Pb4CdSe2Te3 (space group R3m, #160) | GAM (remark: doubtful) | me* 0.25 m_e
TiPdNiGa (space group F-43m, #216) | PBEsol | formation energy per atom -0.6 eV atom⁻¹
MgLa2C2 (space group I4/mmm, #139) | HSE06 | electronic density of states near the Fermi level (within about 0.2 eV) 0.384 states/eV per atom
TaW2Ag (space group Fm-3m) | OFR2 | formation energy per atom 0.6 eV atom⁻¹
Si7C (space group Pm), at 7.5 GPa | GFN1-xTB (tight binding) | calculated band-gap energy 0.0 eV
Fe9Co2Pt (space group P4/mmm) | EAM (force field) | compression modulus 198 GPa
Sc3InAlN5 (space group R3m, #160), -1.5% isotropic strain within the (10-10) plane | r²SCAN | atomic volume 11 Å3/atom
Ti2Al2WRu3 (space group P4mm, #99) | PBEsol | electronic density of states near the Fermi level (within about 0.2 eV) 0.682 states/eV per atom | Hill shear modulus 84.29 GPa | Hill-averaged Young's modulus 224.0 GPa | single-crystal elastic constant C11 329.1 GPa | single-crystal elastic constant C12 168.5 GPa | single-crystal elastic constant C13 172.1 GPa